Zr2MnZn (space group P4/mmm), neutral Zr-on-Zn antisite, 32-atom cell | DFT (r2SCAN) | DOS near E_F (about ±0.4 eV) 0.863 states/eV per atom
tetragonal RuKO4 (space group I4_1/a, no. 88), (001) slab, film 12.6 angstroms in thickness | DFT (PBEsol) | DOS near E_F (about ±0.2 eV) 0.749 states/eV per atom | electron spin polarization in an energy window around E_F 83.78 % | largest local magnetic moment (spin contribution) 0.421 μ_B